DFT results

* V<sub>3</sub>Ti<sub>2</sub>HfN<sub>6</sub> [C2/m], uniaxially strained by +2% along [001], zero transverse strain: PET-OMAD-S (machine-learned potential) energy relative to the unstrained cell 5.500 meV/atom, uniaxial stress, positive in tension 9.008 GPa
* InCu [Pm-3m]: PET-OMAD-S (machine-learned potential) formation energy 0.1 eV per atom
* Ga<sub>4</sub>Cu<sub>3</sub>Ba [P4/mmm]: PBE volume 19 Å³ per atom
* Cs2FI [R-3m]: vdW-DF-cx (remark: without LO-TO splitting) highest zone-center phonon frequency 156 cm⁻¹
* YCo6Ge6 [P6/mmm]: PBE formation energy -0.3 eV per atom
* SnSi<sub>5</sub> [P2<sub>1</sub>/m], -2% equibiaxial strain in (001): r2SCAN volume 22 Å³ per atom
* NbTaNa<sub>2</sub>O<sub>6</sub> [R3], [1-100], [0001] shear strain component = +1.5%: MACE-MPA-0+D3(BJ) (machine-learned potential) energy relative to the unstrained cell 0.271 meV/atom, shear stress 0.441 GPa
* CuAl [R-3m]: PBEsol formation energy -0.1 eV per atom [experiment: CuAl (C2/m): formation enthalpy -9.8 kcal/mol (298 K)]